Simulation summary

AlB4N5 (No. 119) by GFN1-xTB (tight binding) => volume 6.9 Å³/atom
CoCu3 (No. 63), spin spiral, turn angle 90° by r²SCAN => magnetic moment 0.00 μB/atom
strontium trisulfide (SrS3) (No. 41), +2.4% (001) biaxial strain by GLLB-SC => electron effective mass 0.87 m_e
Sn2SeTe (Pmn21), +1.6% uniaxial strain along [100] by LDA (remark: doubtful) => electron effective mass 0.22 m_e